DFT results

Crystal & Case & Functional & Remark & Result \\
\hline
O interstitial near the amorphous Al$_{2}$O$_{3}$/amorphous InGaZnO$_{4}$ interface & host a-InGaZnO$_{4}$, depth from interface 1: 1.5 Å, bonded neighbors: 1 O at q = +2, 1 Al and 1 Ga at q = -2 & HSE06 hybrid DFT & one site in one model; includes a wider rearrangement of the stack; the defect moves or rebonds away from this site; not converged with the cell's size; its depth differs with its charge; this method missed its lab check & transition level above valence band of amorphous InGaZnO4 (+1/-2) 1.31 eV; transition level below conduction band of amorphous InGaZnO4 (+1/-2) 1.31 eV; transition level above valence band of amorphous Al2O3 (+1/-2) 0.91 eV; transition level below conduction band of amorphous Al2O3 (+1/-2) 4.53 eV \\
defect complex of an O vacancy and 2 N substituted for 2 adjoining O in the vicinity of the a-SiO$_{2}$–a-InGaZnO$_{4}$ interface (structural model 2) & 0.4 Å deep in a-SiO$_{2}$, measured from interface 1 & TASK & one site in one model; a metastable level in HSE06; the same calculation in HSE06 missed its lab check & transition level above valence band of amorphous InGaZnO4 (-1/-2) 1.83 eV \\
O interstitial near the amorphous HfO$_{2}$/amorphous InGaZnO$_{4}$ interface & host a-InGaZnO$_{4}$, depth from interface 1: 1.4 Å, bonded neighbors: 1 O at q = +2, 1 Ga and 3 Zn at q = -2 & TASK & one site in one model; a metastable level in HSE06; includes a wider rearrangement of the stack; the defect moves or rebonds away from this site; not converged with the cell's size; the same calculation in HSE06 missed its lab check & transition level above valence band of amorphous InGaZnO4 (+2/+1) 1.15 eV \\